Computed values

A neutral Ir-on-Ca antisite (15-fold site) in Ca3Ir2Si4 in C2/m (27-atom cell) was studied in PBEsol, where its density of states within about 0.4 eV of the Fermi level equals 0.416 states/eV per atom.

NaBC in P63/mmc was studied in r2SCAN, where its calculated widest gap near the Fermi level equals 1.342 eV and its calculated gap between filled and empty levels equals 1.342 eV.

The point defect V_As (q = 0) (site 5 of 5) in Al3 As5 Ga3 Sb1 in Pm (supercell of 24 atoms) was studied in r2SCAN, where its mean outward shift of the defect site's first shell of neighbours equals -0.162 Å and its largest shift of a host atom equals 0.701 Å.

A (100)-cut slab of Ir2 La5 Zn5 (thickness ≈ 12 Å, indices referred to the ordered cell) was studied in r2SCAN, where its work function equals 2.61 eV.

Ge4 Mo1 Nb1 Si8 W4 in Amm2 was studied in PBEsol, where its volume equals 14.0 Å³ per atom.

Within HISS+SOC, a (100)-cut slab of cobalt digermanide (approximately 7 Å thick, with Ir on the outermost Co sites) is found to have a calculated band gap of 0.00 eV.

The point defect Cd_Bi in Bi2 Mn1 S4 in I4_1/amd (1 out of 8) was studied in HSE06, where its calculated widest gap near the Fermi level equals 2.013 eV and its calculated gap between filled and empty levels equals 0.000 eV.

The (100) facet of Al1 Co2 Tb2 in Immm (8.1 Å thick film) was studied in PBEsol, where its net magnetic moment equals 2.44 μB per atom.